r²SCAN+U shifted to the HSE06 gap predicts that AlCrWO6 (P-31c) has an ordinary refractive index at 589 nm of 2.37 and a refractive index along the c axis at 589 nm of 2.34. r²SCAN gives Mg2Pt9In (P4/mmm) an Im ε_inter at ħω = 0.5 eV of 60, an Im ε_inter at ħω = 0.75 eV of 35, an Im ε_inter at ħω = 1 eV of 32, an Im ε_inter at ħω = 1.25 eV of 36, an Im ε_inter at ħω = 1.5 eV of 30 and an Im ε_inter at ħω = 2 eV of 33.